Task: estimate the r2SCAN+rVV10 result for HfCl4 adsorbed on a full inhibitor layer of p-toluidine (bound by toluidine + OH* → C7H8N* + H2O; 4.2 per nm²), less one molecule per cell, on amorphous HfO2 with 6.7 OH per nm² (1.19 nm² cell) (remark: not checked against measurements; includes a rearrangement of the surface; it binds more strongly between the inhibitors; one patch of a glass that a learned potential made).
Answer: molecular E_ads, negative for exothermic adsorption -0.90 eV

Q: What does optB88-vdW//r2SCAN+rVV10 give for tricarbonyl(cycloheptatriene)molybdenum adsorbed on a full inhibitor layer of pyridine (bound by pyridine → C5H4N* + ½ H2; 4.5 per nm²) on pristine (100) surface of TiN (1.78 nm² supercell) (remark: not checked against measurements; its electronic state is in doubt)?
A: The molecular E_ads, negative for exothermic adsorption is -0.73 eV.

Q: What does r2SCAN+rVV10 give for HfCl4 adsorbed on a full inhibitor layer of p-toluidine (bound by toluidine → C7H8N* + ½ H2; 1.9 per nm²), less one molecule per cell, on clean ruthenium (0001) surface (1.57 nm² supercell) (remark: not checked against measurements)?
A: The molecular E_ads, negative for exothermic adsorption is -3.10 eV.

Task: estimate the optB88-vdW//r2SCAN+rVV10 result for (1-ethyl-1,4-cyclohexadiene)(ethylbenzene)ruthenium adsorbed on a full inhibitor layer of acetylacetone (enol) (bound by Hacac → C5H7O2* + ½ H2; 2.7 per nm²) on clean copper (111) surface (1.48 nm² supercell) (remark: not checked against measurements).
Answer: molecular E_ads, negative for exothermic adsorption -0.96 eV